DFT results

Compound  Symmetry  Case  Functional  Distance from the Ca atom to its nearest neighbour, Te (charge -1) [Å]  Displacement of the Ca atom from the lattice site (charge -1) [Å]
rhombohedral antimony telluride  R-3m  point defect Ca_Sb  HSE06  3.14  0.06